Simulation summary

optB86b-vdW+U predicts that MnMgRb$_{2}$F$_{6}$ [P4/mmm, #123] (remark: not the ground state) has a maximum local spin moment of 4.713 μB.